Within HSE06 hybrid DFT, cubic Zn3N2 is found to have a HSE06 hole complexity factor of 2.8, a hole mass mh along the lowest-mass direction with the HSE06 hybrid functional of 1.09 m₀, a largest principal hole effective mass (HSE06) of 1.09 m₀, a smallest HSE06-calculated vertical energy distance from the hole band to the next band near the VB edge of 0.01 eV, an assured hole Fermi surface complexity factor (HSE06) of 2.8 and an assured hole DOS mass mdh calculated with the HSE06 hybrid functional of 2.18 m₀.
Within HSE06 hybrid DFT, MgHg2Te3 (space group Cc) is found to have a HSE06 hole complexity factor of 1.6, a hole mass mh along the lowest-mass direction with the HSE06 hybrid functional of 0.50 m₀, a largest principal hole effective mass (HSE06) of 0.55 m₀, a smallest HSE06-calculated vertical energy distance from the hole band to the next band near the VB edge of 0.01 eV, an assured hole Fermi surface complexity factor (HSE06) of 1.6 and an assured hole DOS mass mdh calculated with the HSE06 hybrid functional of 0.73 m₀.
Within HSE06 hybrid DFT, AlBeZnAgTe4 (space group I-4) is found to have a HSE06 hole complexity factor of 1.1, a hole mass mh along the lowest-mass direction with the HSE06 hybrid functional of 0.53 m₀, a largest principal hole effective mass (HSE06) of 0.54 m₀, a smallest HSE06-calculated vertical energy distance from the hole band to the next band near the VB edge of 0.03 eV, an assured hole Fermi surface complexity factor (HSE06) of 1.1 and an assured hole DOS mass mdh calculated with the HSE06 hybrid functional of 0.57 m₀.
Be4TeS3 (space group Pmn21) was studied in HSE06 hybrid DFT, where its HSE06 hole complexity factor equals 1.2, its hole mass mh along the lowest-mass direction with the HSE06 hybrid functional equals 0.31 m₀, its largest principal hole effective mass (HSE06) equals 1.37 m₀, its smallest HSE06-calculated vertical energy distance from the hole band to the next band near the VB edge equals 0.17 eV, its assured hole Fermi surface complexity factor (HSE06) equals 1.2 and its assured hole DOS mass mdh calculated with the HSE06 hybrid functional equals 0.73 m₀.
Within HSE06 hybrid DFT, Cu2HgSiTe3Se (space group Cm) is found to have a HSE06 hole complexity factor of 1.1, a hole mass mh along the lowest-mass direction with the HSE06 hybrid functional of 0.16 m₀, a largest principal hole effective mass (HSE06) of 0.94 m₀, a smallest HSE06-calculated vertical energy distance from the hole band to the next band near the VB edge of 0.06 eV, an assured hole Fermi surface complexity factor (HSE06) of 1.1 and an assured hole DOS mass mdh calculated with the HSE06 hybrid functional of 0.34 m₀.
ZnCd2Te3 (space group Cc) was studied in HSE06 hybrid DFT, where its HSE06 hole complexity factor equals 1.6, its hole mass mh along the lowest-mass direction with the HSE06 hybrid functional equals 0.49 m₀, its largest principal hole effective mass (HSE06) equals 0.52 m₀, its smallest HSE06-calculated vertical energy distance from the hole band to the next band near the VB edge equals 0.01 eV, its assured hole Fermi surface complexity factor (HSE06) equals 1.6 and its assured hole DOS mass mdh calculated with the HSE06 hybrid functional equals 0.68 m₀.
Within HSE06 hybrid DFT, In3PS3 (space group Pmn21) is found to have a HSE06 hole complexity factor of 2.5, a hole mass mh along the lowest-mass direction with the HSE06 hybrid functional of 0.52 m₀, a smallest HSE06-calculated vertical energy distance from the hole band to the next band near the VB edge of 0.03 eV, an assured hole Fermi surface complexity factor (HSE06) of 2.5 and an assured hole DOS mass mdh calculated with the HSE06 hybrid functional of 2.51 m₀.
Within HSE06 hybrid DFT, ordered In0.5Al0.5P (space group Pmn2_1) is found to have a HSE06 hole complexity factor of 1.8, a hole mass mh along the lowest-mass direction with the HSE06 hybrid functional of 0.20 m₀, a largest principal hole effective mass (HSE06) of 1.58 m₀, a smallest HSE06-calculated vertical energy distance from the hole band to the next band near the VB edge of 0.21 eV, an assured hole Fermi surface complexity factor (HSE06) of 1.8 and an assured hole DOS mass mdh calculated with the HSE06 hybrid functional of 0.67 m₀.
TmAgSe2 (space group P212121) was studied in HSE06 hybrid DFT (remark: without spin-orbit coupling), where its HSE06 hole complexity factor equals 1.0, its hole mass mh along the lowest-mass direction with the HSE06 hybrid functional equals 0.42 m₀, its largest principal hole effective mass (HSE06) equals 0.83 m₀, its smallest HSE06-calculated vertical energy distance from the hole band to the next band near the VB edge equals 0.28 eV, its assured hole Fermi surface complexity factor (HSE06) equals 1.0 and its assured hole DOS mass mdh calculated with the HSE06 hybrid functional equals 0.56 m₀.
GaInZnP4H4 (space group I-4) was studied in HSE06 hybrid DFT, where its HSE06 hole complexity factor equals 2.7, its hole mass mh along the lowest-mass direction with the HSE06 hybrid functional equals 0.81 m₀, its largest principal hole effective mass (HSE06) equals 0.92 m₀, its smallest HSE06-calculated vertical energy distance from the hole band to the next band near the VB edge equals 0.02 eV, its assured hole Fermi surface complexity factor (HSE06) equals 2.7 and its assured hole DOS mass mdh calculated with the HSE06 hybrid functional equals 1.64 m₀.
Within HSE06 hybrid DFT, ordered Ga0.5Al0.5P (space group P-4m2) is found to have a HSE06 hole complexity factor of 2.1, a hole mass mh along the lowest-mass direction with the HSE06 hybrid functional of 0.58 m₀, a largest principal hole effective mass (HSE06) of 0.62 m₀, a smallest HSE06-calculated vertical energy distance from the hole band to the next band near the VB edge of 0.02 eV, an assured hole Fermi surface complexity factor (HSE06) of 2.1 and an assured hole DOS mass mdh calculated with the HSE06 hybrid functional of 0.96 m₀.
Within HSE06 hybrid DFT, In2Se2S (space group I4_1md) is found to have a HSE06 hole complexity factor of 1.1, a hole mass mh along the lowest-mass direction with the HSE06 hybrid functional of 0.58 m₀, a largest principal hole effective mass (HSE06) of 2.80 m₀, a smallest HSE06-calculated vertical energy distance from the hole band to the next band near the VB edge of 0.09 eV, an assured hole Fermi surface complexity factor (HSE06) of 1.1 and an assured hole DOS mass mdh calculated with the HSE06 hybrid functional of 0.83 m₀.
Within HSE06 hybrid DFT, Be2MgSeS2 (space group Imm2) is found to have a HSE06 hole complexity factor of 4.8, a hole mass mh along the lowest-mass direction with the HSE06 hybrid functional of 0.26 m₀, a largest principal hole effective mass (HSE06) of 7.65 m₀, a smallest HSE06-calculated vertical energy distance from the hole band to the next band near the VB edge of 0.63 eV, an assured hole Fermi surface complexity factor (HSE06) of 4.2 and an assured hole DOS mass mdh calculated with the HSE06 hybrid functional of 1.80 m₀.
wurtzite BeTe (space group P6_3mc) was studied in HSE06 hybrid DFT, where its HSE06 hole complexity factor equals 1.0, its hole mass mh along the lowest-mass direction with the HSE06 hybrid functional equals 0.30 m₀, its largest principal hole effective mass (HSE06) equals 0.77 m₀, its smallest HSE06-calculated vertical energy distance from the hole band to the next band near the VB edge equals 0.11 eV, its assured hole Fermi surface complexity factor (HSE06) equals 1.0 and its assured hole DOS mass mdh calculated with the HSE06 hybrid functional equals 0.37 m₀.
Within HSE06 hybrid DFT, Be4MgSe2S3 (space group P3m1) is found to have a HSE06 hole complexity factor of 1.7, a hole mass mh along the lowest-mass direction with the HSE06 hybrid functional of 0.47 m₀, a smallest HSE06-calculated vertical energy distance from the hole band to the next band near the VB edge of 0.17 eV, an assured hole Fermi surface complexity factor (HSE06) of 1.7 and an assured hole DOS mass mdh calculated with the HSE06 hybrid functional of 0.98 m₀.
Ga3AlN4 (space group Amm2) was studied in HSE06 hybrid DFT, where its HSE06 hole complexity factor equals 1.4, its hole mass mh along the lowest-mass direction with the HSE06 hybrid functional equals 0.45 m₀, its largest principal hole effective mass (HSE06) equals 2.13 m₀, its smallest HSE06-calculated vertical energy distance from the hole band to the next band near the VB edge equals 0.11 eV, its assured hole Fermi surface complexity factor (HSE06) equals 1.4 and its assured hole DOS mass mdh calculated with the HSE06 hybrid functional equals 1.15 m₀.